{"compound": "corundum (Al₂O₃)", "system": "Ga_Al–F_O complex, charge 0, spin 1/2, about C1 symmetry, nucleus: O with 3 Al at 1.82 to 1.94 Å and 1 Ga at 1.93 Å, 1.93 Å from the atom with the most spin", "method": "DFT-HSE06", "remark": "this charge is never the stable one", "local p-channel spin population (PAW-sphere projection) [electrons]": 0.061}
{"compound": "m-HfO₂", "system": "Si_Hf–S_O complex, charge +1, spin 1/2, on the O site with 4 Hf at a mean 2.20 Å, about C1 symmetry, nucleus: O with 1 Si at 1.76 Å and 2 Hf at 2.12 to 2.19 Å, 2.62 Å from the atom with the most spin", "method": "DFT-HSE06", "remark": "this charge is never the stable one", "local p-channel spin population (PAW-sphere projection) [electrons]": 0.010}
{"compound": "monoclinic ZrO2", "space_group": "P21/c", "system": "Si on Zr's site next to a vacancy of O, charge -1, spin 1/2, on the O site with 3 Zr at a mean 2.09 Å, about C1 symmetry, nucleus: O with 1 Si at 1.69 Å and 2 Zr at 2.10 to 2.22 Å, 1.69 Å from the atom with the most spin", "method": "DFT-HSE06", "local p-channel spin population (PAW-sphere projection) [electrons]": 0.023}